β-Ga2O3 (C2/m), N on O's site next to N on O's site, charge +2, on the O site with 3 Ga at 1.84 to 1.94 Å, atom: N with 1 N at 1.25 Å and 2 Ga at 1.99 to 2.18 Å, part of the defect by PBEsol ΔSCF on r²SCAN geometries (remark: such values missed their lab check; less sure, as charge may have moved towards the hole) -> N 1s binding energy minus that of nitrogen substituting for oxygen in charge state -1 4.46 eV
gas-phase reaction Rh2Cl2(PF3)4 → Rh2Cl2(PF3)3 + PF3 by a collision-limit estimate on r²SCAN-D4//PBE0-D3(BJ) with Lindemann falloff (remark: not checked against measurements; the program warned about an electronic state) -> log10 of the upper-bound rate coefficient in s⁻¹ (300 °C, 100 Pa N2 buffer gas) -1.4
monoclinic hafnium oxide (P21/c), Se at the O position (Se_O), 3-coordinate O site, mean O–Hf bond length 2.08 Å, spin-only moments 1 μB (charge +1) and 0 μB (charge 0) by HSE06 + one-dimensional multiphonon theory (remark: it has rearranged away from the named sites; one charge is never the lowest (negative U); the host also self-traps holes; from an extrapolated curve; such values missed their lab check badly, and real capture can be far faster) -> σp (direct multiphonon, 300 K, q = 0) 2e-19 cm², σp (direct multiphonon, 150 K, q = 0) 9.3e-20 cm², σp (direct multiphonon, 450 K, q = 0) 5.1e-19 cm², direct multiphonon rate coefficient for hole capture at T = 300 K into the defect with initial charge q = 0 1.3e-12 cm³/s, apparent activation energy Eσ for hole capture at charge 0, from the cross-section near 300 K 0.05 eV
gaseous GaH3(thf), name: trihydrido(tetrahydrofuran)gallium by CCSD(T)//ωB97X-D3(BJ) (remark: not checked against measurements) -> IP_vert 9.94 eV, ionization energy (adiabatic) 8.72 eV
gas-phase dissociation SiH2(vinyl) → SiH(vinyl) + H by CCSD(T)//ωB97X-D3(BJ) (remark: not checked against measurements) -> 0 K bond dissociation energy 2.80 eV
CoSi(100) slab with one C atom substituted at the Si site 0.6 Å below its Co/Si-terminated surface, C shifts off the site during geometry optimization by rev-vdW-DF2 (remark: this method missed its lab check on pure metals; the clean slab may be magnetic) -> reaction energy for C substitution on the Si site, consuming CH4(g) and producing 2 H2(g) and Si(s) 3.97 eV
gas-phase dissociative electron attachment e⁻ + ZnMe(NMe2) → Zn(NMe2) + CH3⁻ by B2GP-PLYP-D3(BJ)//ωB97X-D3(BJ) (remark: not checked against measurements) -> 0 K thermochemical threshold energy 3.21 eV
InPd2Y2 (P4/mbm), geometry optimized at the r²SCAN level by DFT (PBEsol) -> vF (Fermi-surface average) 4.84 ×10⁵ m/s
monoclinic zirconia (P21/c), pair made of F at the O position and Ge at the Zr position (F_O–Ge_Zr), net charge +1, at the O lattice position having 3 Zr atoms 2.05 to 2.16 Å away by DFT (r2SCAN) -> average Bader charge of 2 O atoms 2.0 Å from the defect center -1.29 e, atoms-in-molecules (AIM) charge of one oxygen atom 2.2 Å from the defect's center -1.33 e, atoms-in-molecules (AIM) charge of one oxygen atom 2.4 Å from the defect's center -1.32 e, atoms-in-molecules (AIM) charge of one oxygen atom 2.5 Å from the defect's center -1.29 e, atoms-in-molecules (AIM) charge of one zirconium atom 3.0 Å from the defect's center 2.68 e, atoms-in-molecules (AIM) charge of one oxygen atom 3.1 Å from the defect's center -1.36 e
ZrO2 in the tetragonal P42/nmc structure with Ga replacing 6.25% of the cations, charge-balanced by vacancies on 1.56% of the O sites, epitaxially strained to the (111) plane of the polar phase at -3% biaxial strain, in its own lowest-energy orientation, single Zr30Ga2O63 SQS by r²SCAN+rVV10 (remark: the tetragonal cell is distorted, and is tetragonal only on average) -> Z*(Ga), mean 3.40 e, Z*(Zr), mean 5.33 e, Z*(O), mean -2.64 e
a-Ga-Zn-O (cation ratio Ga:Zn = 1:1), Zn atom (bonded to 3 O; to 4 O without the defect; 2.64 Å from the defect) at an O vacancy (charge 0; the missing O was bonded to 2 Ga and 2 Zn; nearest metals Zn at 1.7 Å, Ga at 1.8 Å, Ga at 1.8 Å, Zn at 2.6 Å and Zn at 3.1 Å) by DFT (r2SCAN) (remark: not checked against measurements; a learned potential made the glass; with the core hole its sign may differ) -> initial-state zinc 1s core-electron binding energy minus its mean value in the film without defects 0.99 eV, initial-state contribution to the Zn 1s binding energy shift, referenced to the same atom with no defect present 0.60 eV
Ta(HN(CH3)2)(N(CH3)2)(NH2) adsorbed on N-terminated ε-TaN(10-11) by RPBE//rev-vdW-DF2 (remark: the same calculation in rev-vdW-DF2 missed its lab check) -> ΔE_form (ref. Ta(s), CH4(g), NH3(g), H2(g)) 2.84 eV